Rb2GdYO4 in P-3m1; r2SCAN; distance to the next valence band of its spin 0.01 eV
C10H7NO2 in P-1; r²SCAN+rVV10; hole mass (at 12° from b) 5.2 m_e; hole mass (at 13° from the normal to the bc plane) 5.8 m_e; hole mass (at 5° from the normal to the ab plane) 21 m_e
Ti2Mn3Ge in P63/mmc; r2SCAN; log moment slope with log volume 2.47; hydrostatic bulk modulus 95.0 GPa
Cs4OsH6 in Im-3m; r²SCAN+rVV10; plasma frequency 1.71 eV; rms Fermi velocity 2.82 ×10⁵ m/s; resistivity times mean free path 58.5 ×10⁻¹⁶ Ω m²; spin polarisation of current -10 %
Ca4AsSe2Cl in I4/mmm; r²SCAN+rVV10; hole mass (in the ab plane) 0.89 m_e; hole mass (along c) 0.62 m_e
Ba2CoTiO6 in C2/m; r²SCAN+U; shear modulus 52.0 GPa; Young's modulus 137 GPa; Poisson ratio 0.31; density 5.95 g/cm³; hydrostatic bulk modulus 122 GPa; universal anisotropy index 1.5
Ti4Ta2Ga3C3 in C2/c; r2SCAN; states at Fermi level with spin-orbit coupling 0.36 per eV per atom
CsCrP2O2Se5 in P1; r²SCAN+rVV10; formation energy -0.9 eV/atom
Ti4AlCO2 in P63/mmc; r2SCAN; shear modulus 123 GPa; Young's modulus 305 GPa; Poisson ratio 0.24; density 4.75 g/cm³; hydrostatic bulk modulus 193 GPa; universal anisotropy index 0.03
ScTaAl4 in F-43m; r2SCAN; nearest neighbours (Al–Al) 2.59 Å; nearest neighbours (Sc–Al) 3.05 Å; nearest neighbours (Ta–Al) 3.05 Å
ZrTiCo2 in Fm-3m; r2SCAN; formation energy -0.3 eV/atom
HfNb2Ga2 in P4/mbm; r2SCAN; bulk modulus 161 GPa
RhBr2Cl in Fddd; r²SCAN+rVV10; volume 25 Å³/atom
TiCu2Si2 in I4/mmm; r2SCAN; permittivity at 633 nm (ε1) 1.7; permittivity at 633 nm (ε2) 25
La4SnTe3 in I4/mmm; r²SCAN+rVV10; mean Bader charge (La) 1.51 e; mean Bader charge (Sn) -1.79 e; mean Bader charge (Te) -1.42 e
BaCu5Si2 in Immm; r2SCAN; reflectance (450 nm) 41 %; reflectance (550 nm) 42 %; reflectance (633 nm) 46 %; reflectance (650 nm) 47 %
Li2As in P-62c; r2SCAN; nearest neighbours (As–As) 2.58 Å; nearest neighbours (Li–As) 2.60 Å
BaIr4In6 in I-42m; r2SCAN; volume 22 Å³/atom
Hf2RuGa2 in P4/mbm; r2SCAN; site moments (Ru) 0.34 μB
Ca2MgMnSe4 in P2/m; r2SCAN; elastic constant (C44) 35.1 GPa; elastic constant (C55) 36.7 GPa; elastic constant (C66) 36.9 GPa; elastic constant (C15) -1.2 GPa; elastic constant (C25) 0.2 GPa; elastic constant (C35) 1.2 GPa
BaAu2Sn4 in P42/mnm; r2SCAN; colour CIELAB (L*) 87; colour CIELAB (a*) 0.00; colour CIELAB (b*) 1; colour CIELAB (C*) 1
KSrIrH6 in F-43m; HSE06; theoretical band gap 4.6 eV
TiPd4Sn in C2/m; r2SCAN; elastic constant (C46) -8.1 GPa
Ti3Fe2Ga3 in P-62m; r2SCAN; plasma frequency 3.55 eV; rms Fermi velocity 3.40 ×10⁵ m/s; resistivity times mean free path 14.5 ×10⁻¹⁶ Ω m²; lowest plasma frequency 2.63 eV; highest plasma frequency 4.88 eV; resistivity times mean free path along best axis 8.26 ×10⁻¹⁶ Ω m²